Computed values

[DFT-PBE] orthorhombic BaPbZr₂O₆ (space group Pmm2), +3% isotropic strain within the (001) plane: energy relative to the unstrained structure = 19.77 meV atom⁻¹, average in-plane stress (tensile positive) = 7.019 GPa
[DFT-PBE] cubic CsRbZrCl₆ (space group F4̄3m), +0.8% [110] uniaxial strain: energy relative to the unstrained structure = 0.009 meV atom⁻¹, uniaxial stress (tension positive) = 0.090 GPa
[rigid-ion Morse (force field)] rhombohedral MgCaO₂ (space group R3̄m), +2% isotropic strain within the (112̄0) plane: energy relative to the unstrained structure = 6.424 meV atom⁻¹, average in-plane stress (tensile positive) = 4.369 GPa
[DFT-PBE] rhombohedral Si₂CGe (space group R3m), -0.5% isotropic strain within the (0001) plane (remark: doubtful): energy relative to the unstrained structure = 0.440 meV atom⁻¹
[DFT-PBE] monoclinic Si₂GeO₆ (space group C2), -1.6% isotropic strain within the (010) plane: energy relative to the unstrained structure = 2.283 meV atom⁻¹, average in-plane stress (tensile positive) = -1.707 GPa
[PET-OMat-S (machine-learned potential)] zinc blende cadmium selenide, [001], [110] shear strain component = +2.25%: energy relative to the unstrained structure = 1.013 meV atom⁻¹, shearing stress = 0.489 GPa
[MACE-MPA-0 (machine-learned potential)] trigonal HfSiC₂ (space group P3m1), +1% [0001] uniaxial strain (remark: doubtful: it relaxed to a cell whose proportions differ from the given one's by over 8%): energy relative to the unstrained structure = 0.402 meV atom⁻¹, uniaxial stress (tension positive) = 0.880 GPa
[non-SCC DFTB (tight binding)] willemite-II Si3N4 (space group I-43d), -3% uniaxial strain along [001]: energy relative to the unstrained structure = 7.622 meV atom⁻¹, uniaxial stress (tension positive) = -8.360 GPa
[MEAM (force field)] orthorhombic Mn₂Fe₃Co₃ (space group Pmm2), +1.2% [100] uniaxial strain: energy relative to the unstrained structure = 0.835 meV atom⁻¹, uniaxial stress (tension positive) = 1.827 GPa
[rigid-ion Morse (force field)] cubic Sr₂TiSnO₆ (space group Fm3̄m), -2.4% [110] uniaxial strain: energy relative to the unstrained structure = 5.800 meV atom⁻¹, uniaxial stress (tension positive) = -6.154 GPa
[SevenNet-l3i5 (machine-learned potential)] MnS2 (space group Pnnm), +1.5% biaxial strain in the (001) plane: energy relative to the unstrained structure = 3.581 meV atom⁻¹, average in-plane stress (tensile positive) = 2.517 GPa
[MACE-MPA-0 (machine-learned potential)] SmPd2Ga2 (space group I4/mmm), -1.6% uniaxial strain along [100]: energy relative to the unstrained structure = 0.634 meV atom⁻¹, uniaxial stress (tension positive) = -0.638 GPa
[DFT-PBEsol] orthorhombic Nb₃TaO₈ (space group C222), +2% biaxial (100) strain at constant perpendicular cell length: energy relative to the unstrained structure = 9.630 meV atom⁻¹, average in-plane stress (tensile positive) = 6.671 GPa
[PET-OMAD-S (machine-learned potential)] NaLiSbNbS6 (space group R3), +4.5% uniaxial strain along [0001], other dimensions held: energy relative to the unstrained structure = 3.754 meV atom⁻¹, uniaxial stress (tension positive) = 1.040 GPa
[rev-vdW-DF2] trigonal SnPtS₂Se₂ (space group P3m1), [112̄0], [0001] shear strain component = +3.38%: energy relative to the unstrained structure = 1.113 meV atom⁻¹, shearing stress = 0.468 GPa
[DFT-PBEsol] rhombohedral Zr₃Si₃N₈ (space group R3̄m), +1.5% [112̄0] uniaxial strain, lateral dimensions fixed: energy relative to the unstrained structure = 2.407 meV atom⁻¹, uniaxial stress (tension positive) = 4.942 GPa
[DFT-PBEsol] rhombohedral silver nitrate (space group R3c), -1% [0001] uniaxial strain: energy relative to the unstrained structure = 0.156 meV atom⁻¹, uniaxial stress (tension positive) = -0.196 GPa
[PET-OMAD-S (machine-learned potential)] monoclinic RuCoAl₂ (space group P2₁), +3% isotropic strain within the (100) plane: energy relative to the unstrained structure = 20.39 meV atom⁻¹, average in-plane stress (tensile positive) = 8.021 GPa
[DFT-PBEsol] orthorhombic HfZrTi₂O₈ (space group C222), +2% [010] uniaxial strain, lateral dimensions fixed: energy relative to the unstrained structure = 3.081 meV atom⁻¹, uniaxial stress (tension positive) = 4.234 GPa
[PET-OMat-S (machine-learned potential)] Ni2GeSi (space group P21), -2% biaxial strain in the (001) plane: energy relative to the unstrained structure = 2.725 meV atom⁻¹, average in-plane stress (tensile positive) = -1.479 GPa
[PBE+D3(BJ)] tetragonal CdHgSe₂ (space group P4̄m2), +0.5% isotropic strain within the (001) plane: energy relative to the unstrained structure = 0.107 meV atom⁻¹, average in-plane stress (tensile positive) = 0.144 GPa
[DFT-PBEsol] delafossite ScCuO₂ (space group R3̄m), [112̄0], [11̄00] shear strain component = +2.25%: energy relative to the unstrained structure = 1.433 meV atom⁻¹, shearing stress = 1.625 GPa
[PET-OMat-S (machine-learned potential)] tetragonal W₃MoO₁₂ (space group P4/mmm), +2% biaxial (110) strain at constant perpendicular cell length: energy relative to the unstrained structure = 17.49 meV atom⁻¹, average in-plane stress (tensile positive) = 9.250 GPa
[DFT-PBE] In₆TeSSe₄, nanosheet, uniaxial ΔL/L_0 = +1.6% along the in-plane direction orthogonal to a shortest lattice vector: energy relative to the unstrained structure = 1.003 meV atom⁻¹, σ_2D (uniaxial, tensile positive) = 0.718 N/m
[PET-OMat-S (machine-learned potential)] orthorhombic NbW₃C₂N₂ (space group Pmm2), -1% isotropic strain within the (001) plane: energy relative to the unstrained structure = 5.459 meV atom⁻¹, average in-plane stress (tensile positive) = -8.292 GPa
[GFN1-xTB (tight binding)] AlB3N4 (space group Pm), -1% uniaxial strain along [100]: energy relative to the unstrained structure = 0.934 meV atom⁻¹, uniaxial stress (tension positive) = -3.700 GPa
[DFT-PBEsol] Sb₂SeTe₂, nanosheet, -3% in-plane biaxial strain: energy relative to the unstrained structure = 15.86 meV atom⁻¹, average in-plane stress (tensile positive) = -2.827 N/m
[SevenNet-0 (machine-learned potential)] orthorhombic Ba₂TiRuO₆ (space group Pmm2), [010], [100] shear strain component = +1.5%: energy relative to the unstrained structure = 0.777 meV atom⁻¹, shearing stress = 1.253 GPa
[PET-OMat-S (machine-learned potential)] orthorhombic Au₃Cu₃Sn₂ (space group Amm2), [010], [100] shear strain component = +4.5%: energy relative to the unstrained structure = 1.454 meV atom⁻¹, shearing stress = 0.594 GPa
[DFT-PBE] YScInN3 (space group P3m1), -1.5% biaxial strain in the (0001) plane: energy relative to the unstrained structure = 7.379 meV atom⁻¹, average in-plane stress (tensile positive) = -6.153 GPa
[MACE-MPA-0 (machine-learned potential)] delafossite LaCuO2 (space group R-3m), +1.5% biaxial strain in the (0001) plane, other dimensions held: energy relative to the unstrained structure = 5.554 meV atom⁻¹, average in-plane stress (tensile positive) = 3.144 GPa
[RPBE] MnFeBr₄, nanosheet, uniaxial ΔL/L_0 = +4% along the in-plane direction orthogonal to a shortest lattice vector (remark: doubtful: it includes the strain energy of another functional's geometry): energy relative to the unstrained structure = -9.193 meV atom⁻¹